Q: What does RPBE//r2SCAN+rVV10 give for a neutral S atom on C's site in H-covered (110) surface of diamond (lateral cell area of 1.07 nm²) (remark: r2SCAN+rVV10 missed its lab check; a carrier lies partly on the slab's underside; its electronic state is in doubt; the dopant has lost some of that site's bonds; the reference's carrier lies at the surface, so it depends on that one's depth)?
A: The subsurface segregation energy from the fifth to the second atomic plane (negative if favourable) is -2.31 eV.